Q: What does PBEsol give for AlBN2 in P-4m2?
A: The lowest optical phonon at the zone centre (negative if imaginary) is 423.5 cm⁻¹, the mean lattice thermal conductivity at 300 K is 119.5 W/(m K), the lattice thermal conductivity across the c axis at 300 K is 126.5 W/(m K) and the mean lattice thermal conductivity at 300 K with a single isotope of each element is 122.5 W/(m K).